* TiZrS3Se (P3m1), +5.4% shear strain between [1-100] and [0001]: rev-vdW-DF2 E(ε) − E(0) 2.560 meV/atom, shearing stress (τ) 0.739 GPa
* Te3MoO12 (R-3), +0.5% biaxial strain in the (0001) plane: PET-OMat-S (machine-learned potential) E(ε) − E(0) 0.403 meV/atom, average in-plane stress (tensile positive) 0.979 GPa
* tantalum dioxyfluoride (P42/mmc), -1.5% biaxial strain in the (001) plane: GGA-PBE E(ε) − E(0) 11.42 meV/atom, average in-plane stress (tensile positive) -7.831 GPa
* Zr2CSn MAX phase (P63/mmc), -1.5% biaxial strain in the (0001) plane: PET-OMat-S (machine-learned potential) E(ε) − E(0) 6.684 meV/atom, average in-plane stress (tensile positive) -4.014 GPa
* CaPb3I8, sheet, +0.75% biaxial strain in its plane: PET-MAD-S 1.6 (machine-learned potential) E(ε) − E(0) 0.424 meV/atom, average in-plane stress (tensile positive) 0.145 N/m
* Ga3AlIn4N7P (Pm), +4.5% biaxial strain in the (001) plane: PET-MAD-S 1.6 (machine-learned potential) E(ε) − E(0) 39.74 meV/atom, average in-plane stress (tensile positive) 9.631 GPa
* PtSn2S5Se (Cm), +2% biaxial strain in the (100) plane: SevenNet-0+D3(BJ) (machine-learned potential) E(ε) − E(0) 3.500 meV/atom, average in-plane stress (tensile positive) 1.255 GPa
* MgCdSTe (R3m), +3% biaxial strain in the (10-10) plane: PET-MAD-S 1.6 (machine-learned potential) E(ε) − E(0) 11.71 meV/atom, average in-plane stress (tensile positive) 2.115 GPa
* CdLiPO4 (Pnma), -1.5% uniaxial strain along [100]: GGA-PBEsol E(ε) − E(0) 0.745 meV/atom, uniaxial stress (tension positive) -1.187 GPa
* Sn2Ge5Si (P3m1), +3.6% shear strain between [0001] and [11-20]: GFN1-xTB (tight binding) E(ε) − E(0) 2.215 meV/atom, shearing stress (τ) 0.759 GPa
* AlTi4N3 MAX phase, -0.8% biaxial strain in the (0001) plane: CHGNet 0.3.0 (machine-learned potential) E(ε) − E(0) 1.040 meV/atom, average in-plane stress (tensile positive) -1.896 GPa
* Zn2SSe (P-4m2), +0.75% biaxial strain in the (110) plane: PET-OMat-S (machine-learned potential) E(ε) − E(0) 0.618 meV/atom, average in-plane stress (tensile positive) 0.601 GPa
* La2RuAlO6 (lanthanum ruthenium aluminum oxide) (I4/m), -2.4% uniaxial strain along [001]: MACE-MPA-0 (machine-learned potential) E(ε) − E(0) 5.020 meV/atom, uniaxial stress (tension positive) -5.799 GPa
* cubic CsO4Cl, -1% uniaxial strain along [110]: r²SCAN E(ε) − E(0) 0.235 meV/atom, uniaxial stress (tension positive) -0.168 GPa
* Mo2SSe3, two-dimensional crystal, +1.5% biaxial strain in its plane: GGA-PBEsol E(ε) − E(0) 5.742 meV/atom, average in-plane stress (tensile positive) 2.131 N/m
* SiGe (P-3m1), +2.4% biaxial strain in the (0001) plane: Tersoff (force field) E(ε) − E(0) 14.69 meV/atom, average in-plane stress (tensile positive) 4.441 GPa
* SnGe5 (C2/m), -0.5% biaxial strain in the (001) plane: LDA E(ε) − E(0) 0.506 meV/atom, average in-plane stress (tensile positive) -0.696 GPa
* TiIrCo2 (P4/mmm), -0.5% biaxial strain in the (110) plane: MACE-MPA-0 (machine-learned potential) E(ε) − E(0) 0.743 meV/atom, average in-plane stress (tensile positive) -1.883 GPa
* tungsten trisulfide (Pm-3m), +1.2% biaxial strain in the (111) plane: r²SCAN E(ε) − E(0) 2.688 meV/atom, average in-plane stress (tensile positive) 1.456 GPa
* IGZO (R3m), +1.6% biaxial strain in the (0001) plane, other dimensions held: r2SCAN+rVV10 E(ε) − E(0) 7.486 meV/atom, average in-plane stress (tensile positive) 6.233 GPa
* Pb6PAs3 (R-3m), +1% biaxial strain in the (0001) plane: GGA-PBEsol E(ε) − E(0) 0.676 meV/atom, average in-plane stress (tensile positive) 0.388 GPa
* antimony telluride (Pnma), +3% biaxial strain in the (100) plane: LDA E(ε) − E(0) 10.25 meV/atom, average in-plane stress (tensile positive) 1.634 GPa
* MoS2, sheet, -2.4% biaxial strain in its plane: Stillinger-Weber (force field) E(ε) − E(0) 14.54 meV/atom, average in-plane stress (tensile positive) -3.672 N/m
* intermetallic PdAg2Cu3Sn2 (Pm), -0.8% uniaxial strain along [100]: LDA (remark: doubtful) E(ε) − E(0) 0.235 meV/atom
* intermetallic CsRbGa6 (Cm), +5.4% shear strain between [010] and [100]: GGA-PBEsol E(ε) − E(0) 5.929 meV/atom, shearing stress (τ) 1.393 GPa
* Zr2HfS5Se (P3m1), +2.25% shear strain between [1-100] and [11-20]: PBE+D3(BJ) E(ε) − E(0) 1.936 meV/atom, shearing stress (τ) 1.238 GPa
* TaSbO5 (Pm), +1.2% uniaxial strain along [010]: MACE-MPA-0 (machine-learned potential) (remark: doubtful) E(ε) − E(0) 3.684 meV/atom, uniaxial stress (tension positive) 6.763 GPa
* Bi2Se2Te, two-dimensional crystal, +1.5% biaxial strain in its plane: PET-OMat-S (machine-learned potential) E(ε) − E(0) 2.713 meV/atom, average in-plane stress (tensile positive) 0.868 N/m
* HfZrO4 (Pmmn), +1% uniaxial strain along [100], other dimensions held: GGA-PBE E(ε) − E(0) 1.041 meV/atom, uniaxial stress (tension positive) 3.388 GPa
* wurtzite silicon carbide, +1% uniaxial strain along [0001], other dimensions held: GFN1-xTB (tight binding) E(ε) − E(0) 1.604 meV/atom, uniaxial stress (tension positive) 4.560 GPa
* AlIn3P2As2 (Pmm2), -3% biaxial strain in the (001) plane: GGA-PBE E(ε) − E(0) 13.60 meV/atom, average in-plane stress (tensile positive) -2.827 GPa
* Ga4Al2P3As3 (P1), -1% uniaxial strain along [010]: GGA-PBEsol E(ε) − E(0) 0.815 meV/atom, uniaxial stress (tension positive) -1.211 GPa